Computed values

Compound & Case & Functional & Remark & Result \\
\hline
N-doped 2H-MoSe$_2$ (P63/mmc) with 1.56% of Se sites substituted (5.0×10²⁰ cm⁻³) & bulk layered host at its undoped r2SCAN+rVV10 lattice constants, regularly spaced neutral dopants, without spin-orbit effects & r2SCAN on r2SCAN+rVV10 geometries & not checked against measurements; its carriers are neither clearly free nor bound & doping-induced conduction band edge shift (aligned at the host cores) 0.050 eV; unfolded spectral weight of the conduction band minimum 93 %; N contribution to the conduction band minimum 0.2 %; difference in conduction band edge energy between spin channels (minority minus majority) 0.014 eV \\
3C-SiC (F-43m) with Ga on 3.12% of the C sites (1.5×10²¹ cm⁻³) & periodic array of neutral dopants, at the undoped r2SCAN lattice, no spin-orbit coupling & DFT-r2SCAN & not checked against measurements & doping-induced conduction band edge shift (aligned at the host cores) 0.042 eV; unfolded spectral weight of the conduction band minimum 96 %; Ga contribution to the conduction band minimum 3.1 %; difference in conduction band edge energy between spin channels (minority minus majority) 0.016 eV \\
cubic SiC (3C, F-43m) with 3.7% of the silicon atoms replaced by nitrogen (1.8×10²¹ cm⁻³) & periodic dopant array, charge state q = 0, cell fixed to the undoped r2SCAN lattice, local symmetry 3m, no SOC & HSE06 on r2SCAN geometries & not checked against measurements & doping-induced conduction band edge shift (aligned at the host cores) 0.145 eV; unfolded spectral weight of the conduction band minimum 88 %; N contribution to the conduction band minimum 3.8 %; difference in conduction band edge energy between spin channels (minority minus majority) -0.106 eV \\
2H-MoSe$_2$ (P63/mmc) with 6.25% of the Se atoms replaced by N (2.0×10²¹ cm⁻³) & bulk layered host at its undoped r2SCAN+rVV10 lattice constants, regularly spaced neutral dopants, without spin-orbit effects & LAK on r2SCAN+rVV10 geometries & not checked against measurements; its carriers are neither clearly free nor bound & doping-induced conduction band edge shift (aligned at the host cores) 0.139 eV; unfolded spectral weight of the conduction band minimum 82 %; N contribution to the conduction band minimum 0.5 % \\
2H-MoTe2 (P63/mmc) with P on 6.25% of the Te sites (1.6×10²¹ cm⁻³) & bulk layered crystal, periodic array of neutral dopants, at the undoped r2SCAN+rVV10 lattice, no spin-orbit coupling & r2SCAN on r2SCAN+rVV10 geometries & not checked against measurements; its carriers are neither clearly free nor bound & doping-induced conduction band edge shift (aligned at the host cores) 0.089 eV; unfolded spectral weight of the conduction band minimum 90 %; P contribution to the conduction band minimum 0.8 % \\
4H-SiC (P63mc) with In on 2.08% of the Si sites (1.0×10²¹ cm⁻³) & periodic array of neutral dopants, site beside 4 C (hexagonal), at the undoped r2SCAN lattice, site symmetry 3m, no spin-orbit coupling & HSE06 on r2SCAN geometries & not checked against measurements; another form is close in energy, and other methods may prefer it; its carriers are neither clearly free nor bound & doping-induced conduction band edge shift (aligned at the host cores) 0.073 eV; unfolded spectral weight of the conduction band minimum 97 %; In contribution to the conduction band minimum 1.2 %; difference in conduction band edge energy between spin channels (minority minus majority) 0.006 eV \\
3C-SiC (F-43m) with Sn on 3.7% of the C sites (1.8×10²¹ cm⁻³) & periodic array of neutral dopants, at the undoped r2SCAN lattice, no spin-orbit coupling & HSE06 on r2SCAN geometries & not checked against measurements & doping-induced conduction band edge shift (aligned at the host cores) -0.049 eV; unfolded spectral weight of the conduction band minimum 93 %; Sn contribution to the conduction band minimum 5.2 % \\
cubic SiC (3C, F-43m) with 6.25% of the carbon atoms replaced by aluminum (3.0×10²¹ cm⁻³) & without spin-orbit coupling, periodic arrangement of neutral dopant atoms, undoped bulk r2SCAN cell dimensions & HSE06 on r2SCAN geometries & not checked against measurements & doping-induced conduction band edge shift (aligned at the host cores) 0.027 eV; unfolded spectral weight of the conduction band minimum 93 %; Al contribution to the conduction band minimum 4.8 %; difference in conduction band edge energy between spin channels (minority minus majority) 0.038 eV \\
cubic SiC (3C, F-43m) with 3.7% of the carbon atoms replaced by bismuth (1.8×10²¹ cm⁻³) & without spin-orbit coupling, periodic arrangement of neutral dopant atoms, undoped bulk r2SCAN cell dimensions & DFT-r2SCAN & not checked against measurements & doping-induced conduction band edge shift (aligned at the host cores) -0.225 eV; unfolded spectral weight of the conduction band minimum 91 %; Bi contribution to the conduction band minimum 4.6 % \\
4H-SiC (P63mc) with B on 6.25% of the C sites (3.0×10²¹ cm⁻³) & periodic array of neutral dopants, site beside 4 Si (quasi-cubic), at the undoped r2SCAN lattice, site symmetry 3m, no spin-orbit coupling & HSE06 on r2SCAN geometries & not checked against measurements; another form is close in energy, and other methods may prefer it; its carriers are neither clearly free nor bound & doping-induced conduction band edge shift (aligned at the host cores) 0.144 eV; unfolded spectral weight of the conduction band minimum 98 %; B contribution to the conduction band minimum 2.4 %; difference in conduction band edge energy between spin channels (minority minus majority) 0.021 eV \\
InGaZnO4 (R3m) with Si on 25% of the Zn sites (3.1×10²¹ cm⁻³) & crystal with Ga and Zn in separate layers, periodic array of neutral dopants, at the undoped r2SCAN lattice, no spin-orbit coupling & DFT-r2SCAN & not checked against measurements & doping-induced conduction band edge shift (aligned at the host cores) -0.265 eV; unfolded spectral weight of the conduction band minimum 95 %; Si contribution to the conduction band minimum 1.6 % \\
GaN:Si (P63mc, [Si] = 2.7×10²¹ cm⁻³, 6.25% of N sites) & without spin-orbit coupling, periodic arrangement of neutral dopant atoms, undoped bulk r2SCAN cell dimensions & HSE06 on r2SCAN geometries & not checked against measurements & doping-induced conduction band edge shift (aligned at the host cores) 0.085 eV; unfolded spectral weight of the conduction band minimum 82 %; Si contribution to the conduction band minimum 0.9 %; difference in conduction band edge energy between spin channels (minority minus majority) 0.024 eV \\